KTlBiF6 (P21/c) | DFT (r2SCAN) | bulk modulus: 33 GPa
Mn4Al11 (01-1) surface (#2) | DFT (r2SCAN) | work function: 4.25 eV
La2Yb2Te5 (#63) | r²SCAN+rVV10 | net moment: 0.00 μB/atom
MnTc2O6 (#162) | DFT (r2SCAN) | energy of formation: -1.76 eV/atom
LaCu3Sb2 (#164) | r²SCAN+rVV10 | energy of formation: -0.44 eV/atom
Ba2Al2Se5 (#121) | DFT (r2SCAN) | volume: 30.7 Å³/atom
Ba2LaNiAs3 (#63) | the learned potential PET-OMATPES, at its own relaxed structure and not DFT's | volume in a learned potential, at its own relaxed structure: 30.28 Å³ per atom | formation energy in a learned potential, at its own relaxed structures: -1.202 eV per atom | energy above rivals in a learned potential, at its own relaxed structures: 123 meV per atom
MnCu2 (I4/mmm) | DFT (r2SCAN) | density: 8.03 g/cm³ | energy above competing phases: 15 meV/atom | cohesive energy: 3.72 eV/atom | states at Fermi level: 0.27 per eV per atom
Y2Fe3Ru (R-3m), (21-31) surface | DFT (r2SCAN) | work function: 3.21 eV
PtO2 (#60), no spin | DFT (r2SCAN) | energy of formation: -0.60 eV/atom; vs expt.: PtO2 (phase not stated): formation enthalpy -134 kJ/mol (298 K)
FeCoRhSbAs4 (#14) | r²SCAN+rVV10 | energy of formation: -0.22 eV/atom
Li5GaS4 (#152) | r²SCANh | calculated band gap: 3.54 eV
CaCuSnS2 (#129) | DFT (r2SCAN) | energy of formation: -0.90 eV/atom
AlVO3 (#161) | r²SCANh | calculated least direct gap: 2.13 eV | density: 4.52 g/cm³ | energy above competing phases: 43 meV/atom
Pd2SeS (#139) | r²SCAN+rVV10 | calculated band gap: 0.00 eV
MnNbO4 (#9) | r²SCAN+U (remark: the magnetic order is undecided) | net moment: 0.67 μB/atom